CuRu3O12 (space group R3c) by r2SCAN+U => quadrupole coupling size (Ru) 75.7 MHz, highest NQR line (Ru) 22.2 MHz
La2Pt3ZnSi4 (space group P-4m2, #115) by r2SCAN => quadrupole coupling size (Zn) 11.4 MHz, highest NQR line (Zn) 3.43 MHz